formula & space group & method & result \\
\hline
plutonium sesquiselenide (Pu2Se3) & Pnma, no. 62 & r2SCAN+rVV10 & mean Bader charge (Pu) 1.71 e; mean Bader charge (Se) -1.14 e \\
La5BiSb4 & Immm, no. 71 & r2SCAN+rVV10 & mean Bader charge (La) 1.59 e; mean Bader charge (Bi) -1.52 e; mean Bader charge (Sb) -1.61 e \\
La8NiGa2 & C2/m, no. 12 & r2SCAN meta-GGA & mean Bader charge (La) 0.65 e; mean Bader charge (Ni) -1.76 e; mean Bader charge (Ga) -1.73 e \\
C24H32N6NiO12 & P-1 & r2SCAN+rVV10 & mean Bader charge (N) -1.28 e; mean Bader charge (H) 0.20 e; mean Bader charge (Ni) 1.27 e; mean Bader charge (C) 0.63 e; mean Bader charge (O) -1.26 e \\
Ag2HgSnSe4 & Pmn21 & r2SCAN+rVV10 & mean Bader charge (Ag) 0.33 e; mean Bader charge (Hg) 0.44 e; mean Bader charge (Sn) 1.27 e; mean Bader charge (Se) -0.59 e \\
K4CeY3Te8 & R-3m, no. 166 & r2SCAN+rVV10 & mean Bader charge (K) 0.79 e; mean Bader charge (Ce) 1.71 e; mean Bader charge (Y) 1.89 e; mean Bader charge (Te) -1.32 e \\
Li2CeSnBr8 & P-1, no. 2 & r2SCAN+rVV10 & mean Bader charge (Li) 0.90 e; mean Bader charge (Ce) 2.04 e; mean Bader charge (Sn) 1.25 e; mean Bader charge (Br) -0.64 e \\
Tl5SbSe4Cl2 & Amm2 & r2SCAN+rVV10 & mean Bader charge (Tl) 0.61 e; mean Bader charge (Sb) 1.19 e; mean Bader charge (Se) -0.70 e; mean Bader charge (Cl) -0.72 e \\
Mn2GaGe & I4mm, no. 107 & r2SCAN meta-GGA & mean Bader charge (Mn) 0.26 e; mean Bader charge (Ga) -0.11 e; mean Bader charge (Ge) -0.40 e \\
Ba2CaFeV2F14 & C2/c, no. 15 & r2SCAN+U & mean Bader charge (Ba) 1.77 e; mean Bader charge (Ca) 1.70 e; mean Bader charge (Fe) 1.61 e; mean Bader charge (V) 2.11 e; mean Bader charge (F) -0.79 e \\
UCu4Ag & F-43m & r2SCAN meta-GGA & mean Bader charge (U) 1.44 e; mean Bader charge (Cu) -0.26 e; mean Bader charge (Ag) -0.38 e \\
Sr3Al2Sb4 & C2/m, no. 12 & r2SCAN+rVV10 & mean Bader charge (Sr) 1.41 e; mean Bader charge (Al) 1.54 e; mean Bader charge (Sb) -1.83 e \\
Co2Pd5Pt4 & P2/m & r2SCAN meta-GGA & mean Bader charge (Co) 0.61 e; mean Bader charge (Pd) 0.04 e; mean Bader charge (Pt) -0.35 e \\
RbNaCo2Cl6 & C2/c, no. 15 & r2SCAN+U+rVV10 & mean Bader charge (Rb) 0.87 e; mean Bader charge (Na) 0.90 e; mean Bader charge (Co) 1.22 e; mean Bader charge (Cl) -0.70 e \\
BaPd5Al2 & Immm, no. 71 & r2SCAN meta-GGA & mean Bader charge (Ba) 1.26 e; mean Bader charge (Pd) -0.97 e; mean Bader charge (Al) 1.80 e \\
Ti4CN & P2/m, no. 10 & r2SCAN meta-GGA & mean Bader charge (Ti) 1.00 e; mean Bader charge (C) -2.11 e; mean Bader charge (N) -1.88 e \\
NiCrTe2 & P21/c & r2SCAN+rVV10 & mean Bader charge (Ni) -0.17 e; mean Bader charge (Cr) 0.90 e; mean Bader charge (Te) -0.37 e \\
HfTa2Nb2 & R-3m, no. 166 & r2SCAN meta-GGA & mean Bader charge (Hf) 0.89 e; mean Bader charge (Ta) -0.30 e; mean Bader charge (Nb) -0.14 e \\
La3Ni2Zn9 & Immm, no. 71 & r2SCAN meta-GGA & mean Bader charge (La) 1.37 e; mean Bader charge (Ni) -0.50 e; mean Bader charge (Zn) -0.34 e \\
Ta4CN & C2/m, no. 12 & r2SCAN meta-GGA & mean Bader charge (Ta) 0.96 e; mean Bader charge (C) -2.02 e; mean Bader charge (N) -1.84 e \\
KCe(CO3)(PO4) & P21 & r2SCAN meta-GGA & mean Bader charge (K) 0.90 e; mean Bader charge (Ce) 2.51 e; mean Bader charge (C) 2.35 e; mean Bader charge (P) 3.88 e; mean Bader charge (O) -1.38 e \\
Y2Ni15Ir2 & R-3m, no. 166 & r2SCAN meta-GGA & mean Bader charge (Y) 1.77 e; mean Bader charge (Ni) -0.16 e; mean Bader charge (Ir) -0.59 e \\
ZrNbB2 & Amm2, no. 38 & r2SCAN meta-GGA & mean Bader charge (Zr) 1.49 e; mean Bader charge (Nb) 0.84 e; mean Bader charge (B) -1.16 e \\
Sr2PbSnSe4 & P2/m, no. 10 & r2SCAN+rVV10 & mean Bader charge (Sr) 1.49 e; mean Bader charge (Pb) 0.98 e; mean Bader charge (Sn) 0.97 e; mean Bader charge (Se) -1.23 e \\
LuGaO3 & P63cm, no. 185 & r2SCAN meta-GGA & mean Bader charge (Lu) 2.21 e; mean Bader charge (Ga) 1.95 e; mean Bader charge (O) -1.39 e \\
NaMgInBr6 & P-31c, no. 163 & r2SCAN+rVV10 & mean Bader charge (Na) 0.88 e; mean Bader charge (Mg) 1.71 e; mean Bader charge (In) 1.55 e; mean Bader charge (Br) -0.69 e \\
Rb2CoO3 & Cmce & r2SCAN+U & mean Bader charge (Rb) 0.85 e; mean Bader charge (Co) 1.67 e; mean Bader charge (O) -1.13 e \\
grumiplucite (Bi2HgS4) & C2/m, no. 12 & r2SCAN+rVV10 & mean Bader charge (Bi) 1.37 e; mean Bader charge (Hg) 0.58 e; mean Bader charge (S) -0.83 e \\
SrLaCuSe2S & Cmcm, no. 63 & r2SCAN+rVV10 & mean Bader charge (Sr) 1.54 e; mean Bader charge (La) 1.82 e; mean Bader charge (Cu) 0.32 e; mean Bader charge (Se) -1.20 e; mean Bader charge (S) -1.27 e \\
IrAuZn2 & I4/mmm, no. 139 & r2SCAN meta-GGA & mean Bader charge (Ir) -0.72 e; mean Bader charge (Au) -0.52 e; mean Bader charge (Zn) 0.62 e \\
Sr2Mg & P4/mmm, no. 123 & r2SCAN meta-GGA & mean Bader charge (Sr) 0.73 e; mean Bader charge (Mg) -1.46 e \\
La3RuIn & P63/mmc, no. 194 & r2SCAN meta-GGA & mean Bader charge (La) 1.04 e; mean Bader charge (Ru) -1.41 e; mean Bader charge (In) -1.70 e \\